formula & system & functional & remark & result \\
\hline
H$_{2}$O adsorbed on the Ir(100) surface & - & r²SCAN+rVV10//rev-vdW-DF2 & the same calculation in rev-vdW-DF2 missed its lab check & E$_{ad}$ (negative = bound) -0.72 eV \\
SiH2(NHtBu)2 adsorbed on bare Ti(0001) & coverage 0.64 per nm², intact & vdW-DF2 & the same calculation in r2SCAN+rVV10 missed its lab check; at best metastable, as a reacted form is lower in r2SCAN+rVV10 & energy of adsorption, negative when adsorption is favorable -1.89 eV \\
CH$_{2}$NH surface species on a NiAl(100) slab with aluminum termination & - & r²SCAN+rVV10//rev-vdW-DF2 & the same calculation in rev-vdW-DF2 missed its lab check & E$_{ad}$ (negative = bound) -3.07 eV; ΔE$_{form}$ with CH$_{4}$, NH$_{3}$ and H$_{2}$ gases as the energy reference -0.39 eV \\
CH$_{4}$ on the Al/Sc-terminated (111) surface of Al$_{3}$Sc at an initial CH$_{3}$ coverage of 8.6 nm⁻² & 1.16 nm² surface supercell & rev-vdW-DF2 & this method missed its lab check on clean surfaces & E$_{ad}$ (negative = bound) -0.17 eV; E$_{ads}$ − E$_{ads}$(clean surface), positive if weaker 0.02 eV \\
atomic I adsorbed on Si-terminated tetragonal MoSi2(112) precovered with 14.5 F per nm² & 1.24 nm² cell & optB88-vdW//rev-vdW-DF2 & the same calculation in rev-vdW-DF2 missed its lab check on clean surfaces; the surface itself rearranges; the layer rearranges into a higher form than its reference, and a lower one may exist; the layer has a lower arrangement that the search missed; may include a further rebuilding of the surface & E$_{ad}$ (negative = bound) -1.98 eV; E$_{ads}$ − E$_{ads}$(clean surface), positive if weaker 0.75 eV \\
Ru(CO)4 adsorbed on Ru/Si-terminated CsCl-type RuSi(110) precovered with 4.1 CO per nm² & 0.97 nm² cell & optB88-vdW//rev-vdW-DF2 & the same calculation in rev-vdW-DF2 missed its lab check on clean surfaces; it may split as it lands & E$_{ad}$ (negative = bound) -3.00 eV; E$_{ads}$ − E$_{ads}$(clean surface), positive if weaker 0.24 eV \\
SiH3[N(CH3)2] adsorbed on clean GaP(110) & associative (non-dissociative) adsorption at 0.80 nm⁻² & rev-vdW-DF2//r²SCAN+rVV10 & the same calculation in r2SCAN+rVV10 missed its lab check & energy of adsorption, negative when adsorption is favorable -0.84 eV \\
Ru(chd)(CO)3 adsorbed on Ru(0001) precovered with 3.8 CO per nm² & 1.59 nm² cell, chd: 1,3-cyclohexadiene & r²SCAN+rVV10//rev-vdW-DF2 & the same calculation in rev-vdW-DF2 missed its lab check on clean surfaces & E$_{ad}$ (negative = bound) -4.43 eV; E$_{ads}$ − E$_{ads}$(clean surface), positive if weaker -0.04 eV \\
RhF$_{6}$ adsorbed on silicon-terminated RhSi(011) with the MnP structure (lattice axes b < a < c) and a precoverage of 7.6 Cl per nm² & 1.58 nm² surface supercell & RPBE//rev-vdW-DF2 & the same calculation in rev-vdW-DF2 missed its lab check on clean surfaces; the layer rearranges into a higher form than its reference, and a lower one may exist; an adsorbed state may be short-lived; it may split as it lands & E$_{ad}$ (negative = bound) -2.49 eV; E$_{ads}$ − E$_{ads}$(clean surface), positive if weaker 2.95 eV \\
Al(Me-amd)Cl$_{2}$ on the Al/Ru-terminated RuAl(110) surface & Me-amd: N,N'-dimethylacetamidinate & optB88-vdW//rev-vdW-DF2 & the same calculation in rev-vdW-DF2 missed its lab check & E$_{ad}$ (negative = bound) -2.15 eV; formation energy relative to Al(s), CH$_{4}$(g), NH$_{3}$(g), HCl(g) and H$_{2}$(g) -1.56 eV \\
C2H6 adsorbed on Al/Cu-terminated η2-CuAl(001) (axes b < c < a) & - & optB88-vdW//rev-vdW-DF2 & the same calculation in rev-vdW-DF2 missed its lab check & E$_{ad}$ (negative = bound) -0.28 eV; energy of formation from CH$_{4}$(g) and H$_{2}$(g) 0.44 eV \\
SiH3Cl adsorbed on Si-terminated PtSi(011) (axes b < a < c) precovered with 3.8 CH3 per nm² & 1.58 nm² surface supercell & r²SCAN+rVV10//rev-vdW-DF2 & the same calculation in rev-vdW-DF2 missed its lab check on clean surfaces & E$_{ad}$ (negative = bound) -0.38 eV; E$_{ads}$ − E$_{ads}$(clean surface), positive if weaker -0.03 eV \\
W(NtBu)2(NMe2)2 adsorbed on 4H-SiC(0001), with one H on each top Si atom & associative (non-dissociative) adsorption at 0.64 nm⁻² & RPBE-D3//r²SCAN+rVV10 & not checked against measurements & energy of adsorption, negative when adsorption is favorable -0.68 eV \\
Ru(EtCp)2 adsorbed on hydroxylated monoclinic HfO2(-111), with 2.3 terminal OH, 2.3 bridging OH and 2.3 H2O per nm² & coverage 0.76 per nm², intact & r²SCAN+rVV10 & not checked against measurements & energy of adsorption, negative when adsorption is favorable -0.95 eV \\
Co(CO)$_{4}$(ads) on (Co,Si)-terminated CoSi(100) with H preadsorbed at 12.8 nm⁻² & 1.17 nm² surface supercell & rev-vdW-DF2 & this method missed its lab check on clean surfaces; the layer rearranges into a higher form than its reference, and a lower one may exist; it may split as it lands & E$_{ad}$ (negative = bound) -1.44 eV \\
Zr(NEtMe)4 adsorbed on GaN(0001), with NH2 on three in four of the top Ga atoms and NH3 on the rest & associative (non-dissociative) adsorption at 0.95 nm⁻² & ωB97M-V//r²SCAN+rVV10 & not checked against measurements; the slab has an unscreened polarization field & energy of adsorption, negative when adsorption is favorable -1.05 eV \\
SiH$_{3}$CH$_{3}$ adsorbate on the silicon-terminated (110) face of Mo$_{3}$Si already covered by 17.7 additional silicon atoms per square nanometer & 1.35 nm² surface supercell & r²SCAN+rVV10//rev-vdW-DF2 & the same calculation in rev-vdW-DF2 missed its lab check on clean surfaces; the search may have missed a lower arrangement of the layer & E$_{ad}$ (negative = bound) -0.42 eV \\
pyridine adsorbed on bare amorphous Al2O3 & associative (non-dissociative) adsorption at 0.90 nm⁻² & RPBE-D3//r²SCAN+rVV10 & not checked against measurements; one small patch, and a learned potential made the glass; a bond of the surface opens & energy of adsorption, negative when adsorption is favorable -1.50 eV \\
H2O adsorbed on Mo(110) precovered with 2.3 (EtCp) per nm² & 1.75 nm² cell & optB88-vdW//rev-vdW-DF2 & the same calculation in rev-vdW-DF2 missed its lab check on clean surfaces & E$_{ad}$ (negative = bound) -0.33 eV \\
SiH2(NHtBu)2 adsorbed on bare bixbyite In2O3(111) & coverage 0.56 per nm², intact & rev-vdW-DF2//r²SCAN+rVV10 & not checked against measurements; at best metastable, as a reacted form is lower in r2SCAN+rVV10 & energy of adsorption, negative when adsorption is favorable -1.58 eV \\
SiH$_{2}$Cl$_{2}$ on the Cu(100) surface with a c(2×2) layer of Cl adatoms at fourfold hollow sites, 0.5 ML & associative (non-dissociative) adsorption at 0.99 nm⁻² & vdW-DF2 & not checked against measurements & energy of adsorption, negative when adsorption is favorable -0.33 eV \\
pyridine adsorbed on fluorinated monoclinic ZrO2(001), with 7.5 bridging F per nm² & associative (non-dissociative) adsorption at 0.93 nm⁻² & ωB97M-V//r²SCAN+rVV10 & not checked against measurements & energy of adsorption, negative when adsorption is favorable -1.59 eV \\
SiH3(NMe2) adsorbed on AlN(10-10), with one NH2 on each top Al and one H on each top N & associative (non-dissociative) adsorption at 1.08 nm⁻² & r²SCAN+rVV10 & not checked against measurements & energy of adsorption, negative when adsorption is favorable -0.45 eV \\
Rh(acac)(cod) adsorbed on Rh(111) precovered with 15.9 Zn per nm² & 1.57 nm² cell, acac: acetylacetonate, cod: 1,5-cyclooctadiene & r²SCAN+rVV10//rev-vdW-DF2 & the same calculation in rev-vdW-DF2 missed its lab check on clean surfaces; the slab's lower magnetic state isn't used & E$_{ad}$ (negative = bound) -1.04 eV \\
AlHF$_{2}$ surface species on a Ni$_{2}$Al$_{3}$(10-11) slab with aluminum termination & - & rev-vdW-DF2 & this method missed its lab check & E$_{ad}$ (negative = bound) -2.34 eV; formation energy referenced to solid Al and gas-phase HF and H$_{2}$ -4.54 eV \\
HBr adsorbed on Br-terminated Si(100)-(2×1) with one Br per dimer atom & associative (non-dissociative) adsorption at 0.85 nm⁻² & ωB97M-V//r²SCAN+rVV10 & not checked against measurements & energy of adsorption, negative when adsorption is favorable -0.21 eV \\
HBr adsorbed on Br-precovered (6.5 nm⁻²) Si-terminated NbSi$_{2}$(10-12) & 1.53 nm² surface supercell & RPBE//rev-vdW-DF2 & the same calculation in rev-vdW-DF2 missed its lab check on clean surfaces; the surface itself rearranges & E$_{ad}$ (negative = bound) 0.04 eV; E$_{ads}$ − E$_{ads}$(clean surface), positive if weaker 0.00 eV \\
pyridine adsorbed on Ge(111), with one Cl on each top Ge atom & associative (non-dissociative) adsorption at 0.80 nm⁻² & r²SCAN+rVV10 & not checked against measurements & energy of adsorption, negative when adsorption is favorable -0.31 eV \\
GaMe3 adsorbed on zinc-blende ZnS(110), with one H2S for each top Zn, a third of them split into SH and H & associative (non-dissociative) adsorption at 0.82 nm⁻² & RPBE-D3//r²SCAN+rVV10 & not checked against measurements & energy of adsorption, negative when adsorption is favorable -0.64 eV \\
Hf(NEtMe)4 adsorbed on hydroxylated rutile SnO2(110), with 4.7 terminal OH and 4.7 bridging OH per nm² & associative (non-dissociative) adsorption at 0.58 nm⁻² & RPBE-D3//r²SCAN+rVV10 & not checked against measurements; the gap nearly closes, so it's sensitive to the cell and method; depends on the slab's thickness; at best metastable, as a reacted form is lower in r2SCAN+rVV10 & energy of adsorption, negative when adsorption is favorable -1.39 eV \\
atomic Cl adsorbed on Al/Cu-terminated θ-CuAl2(101) & - & RPBE//rev-vdW-DF2 & the same calculation in rev-vdW-DF2 missed its lab check & E$_{ad}$ (negative = bound) -3.43 eV; energy of formation from HCl(g) and H$_{2}$(g) -1.22 eV \\
CH3CH2SH(ads) on the clean (100) face of TiC & associative (non-dissociative) adsorption at 0.82 nm⁻² & vdW-DF2 & the same calculation in r2SCAN+rVV10 missed its lab check; at best metastable, as a reacted form is lower in r2SCAN+rVV10 & energy of adsorption, negative when adsorption is favorable -0.62 eV \\